{"formula": "AuPdSn8 (010) surface", "sg": "C222", "case": "17.3 Å slab", "xc": "GGA-PBEsol", "calculated VBM–CBM gap [eV]": 0.00}